| Crystal | Space group | System | Theory | a [Å] | Cell parameter along the b axis [Å] | Length of lattice vector c [Å] | Mean dopant-site bond length (CN = 7) [Å] | Lattice volume change on a per-atom basis [%] |
|---|---|---|---|---|---|---|---|---|
| Au7AgIn6Sn2 intermetallic | #25 | Zn_Sn center (next to 2 Ag and 5 Au), 1/4 substitution | r²SCAN | 3.668 | 8.536 | 10.68 | 2.798 | -1.914 |